Simulation summary

Sr₃ScIn₁₂ in P4/mmm, No. 123, Pb_In (site 3 of 5), 1 in 24 by GGA-PBEsol → ΔE_sub -0.03 eV
alpha-MoB2 in P6/mmm, Pd substituting for Mo, 12.5% Pd by HSE12 → DOS within ~0.4 eV of EF 0.302 states/eV per atom
Ag₂Al₆AsP₃Te₄ in Fmm2, No. 42 by r²SCAN → hole eff. mass (directional harmonic avg.) 0.655 m_e, mixing energy relative to AgAl₃As₂Te₂ and AgAl₃P₂Te₂ in the P4̄m2 structure 0.845 meV atom⁻¹
SrPd₄Bi₂ in I4/mcm, No. 140, Au_Pd, 6.25% Au by GGA-PBEsol → DOS within ~0.4 eV of EF 0.483 states/eV per atom